DFT-PBE gives the (001) surface of orthorhombic LaScO3 [Pnma] (8.5 Å film) an ionization potential of 5.43 eV.